Computed values

We ran PBEsol on the (10-10) surface of UBi2O6 (P-3m1) (10.0 Å film) and found that its computed smallest direct gap is 1.601 eV.